Ga4AlP3As2 [R3m] / MACE-MPA-0 (machine-learned potential) / frequency of the lowest Γ-point optical mode (negative values denote imaginary frequencies) 47.96 1/cm
intermetallic BaBi5 [Immm] / PBEsol (remark: doubtful: it relaxed to a cell whose proportions differ from the given one's by over 8%) / calculated electronic band gap 0.0 eV
intermetallic MnCo (10-10) surface [P-3m1], 4.2 Å film / AM05 (remark: doubtful) / total magnetic moment per atom 0.6 Bohr magnetons per atom
Sn2Pt3S3Se7 [P3m1], neutral V_Se defect (site 3 of 7), 45-atom cell / optB88-vdW / density of states within about 0.4 eV of the Fermi energy 0.151 states/eV per atom